Simulation summary

| compound | symmetry | case | method | remark | result |
|---|---|---|---|---|---|
| an extra Al atom in amorphous Al3O3N | - | charge +3, mean over cells' lowest sites | r²SCAN | this method missed its lab check; a learned potential made the glass | nearest-neighbor distance of Al 1.75 Å |
| isolated Al atom dissolved in compacted a-SiO<sub>2</sub> | - | defect charge 0, energetically preferred site of each cell, arithmetic mean over cells | r²SCAN | this method missed its lab check; the glass is a bond-switching model | nearest-neighbor distance of Al 1.71 Å |
| an extra Al atom in amorphous sp²-bonded BN | - | charge +3, mean over cells' lowest sites | r²SCAN | this method missed its lab check; the glass is a bond-switching model | nearest-neighbor distance of Al 1.82 Å |
| added Al atom in a-MgSiO<sub>3</sub> | - | defect charge +1, energetically preferred site of each cell, arithmetic mean over cells | r²SCAN | this method missed its lab check; a learned potential made the glass | nearest-neighbor distance of Al 1.73 Å |
| CSi | P6<sub>3</sub>mc | aluminum on the silicon sublattice at the Si core of a basal 90° Shockley partial, 4H polytype, Burgers vector 1/3⟨1-100⟩, line along ⟨11-20⟩, glide plane (0001), core structure: glide set, with the double-period reconstruction, one defect per 12.3 Å of line | r²SCAN | - | distance between aluminum and its closest atom in the bulk, charge -1 1.97 Å; Löwdin atomic charge on Al in the bulk (q = -1) 0.83 e |
| Mo | Im-3m | Mo-site Al at an edge dislocation with b ∥ ⟨100⟩, slip vector ⟨100⟩ on (011), line sense along ⟨011⟩, one defect per 8.9 Å of dislocation length | GGA-PBEsol | - | d<sub>NN</sub>(Al) in the bulk 2.74 Å; Löwdin charge of Al in the bulk -0.60 e |
| added Al atom in a-GeO<sub>2</sub> | - | defect charge +3, energetically preferred site of each cell, arithmetic mean over cells | r²SCAN | this method missed its lab check; a learned potential made the glass | nearest-neighbor distance of Al 1.82 Å |
| GaN | P63mc | Al on Ga's site at the threading edge (a-type) dislocation, Burgers vector 1/3⟨11-20⟩, line along [0001], glide plane (1-100), core structure: 8 ring, one defect per 10.4 Å of line | r²SCAN | - | distance between aluminum and its closest atom in the bulk, charge 0 1.89 Å; Löwdin atomic charge on Al in the bulk (q = 0) 1.11 e; ΔV<sub>rel</sub> (bulk, q = 0) -2.0 Å³ |